Formula  Space group  System  Method  Electron affinity χ [eV]
CaTiO₂Te  P3m1  (11-20) surface plane, 3.7 Å thin film  DFT-PBEsol  3.2
InGaN₂  -  (010) film, ~12 Å thick, indexed on the ordered crystal's axes, outermost In replaced by Y  HSE06@PBE  2.1